Computed values

We ran PBEsol on HSE06 geometries on the Fe_{Mg} defect in MgO [Fm-3m] (charge +2, spin 2, about D4h symmetry, nucleus: Mg with 6 O at 2.06 to 2.14 Å, 3.01 Å from the atom with the most spin, mean of 4 alike) and found that its ²⁵Mg quadrupolar coupling constant C_Q is -2.19 MHz and its integrated spin magnetization in the atom's Voronoi volume is 0.004 electrons.